First-principles data

| crystal | system | functional | remark | Δμ_spin of the ferromagnetic slab (coated − uncoated) [μB per molecule] |
|---|---|---|---|---|
| bare Ni(111) | ordered monolayer of the amine C10H6F17N (R-NH2 → RNH2*, R = 1H,1H,2H,2H-perfluorodecyl), 2.4 molecules per nm², 1 per cell | r²SCAN+rVV10 on rev-vdW-DF2 geometries | not checked against measurements; uncertain by about 0.2 μB | -0.3 |